We ran PBE0-D3(BJ) on the gas-phase reaction AlF3 + NH3 → AlF2(NH2) + HF (remark: not checked against measurements) and found that its heat of reaction at 298 K (ΔH, negative if exothermic) is 69.5 kJ mol⁻¹ and its reaction entropy at 298 K and 1 bar is 3 J/(mol K).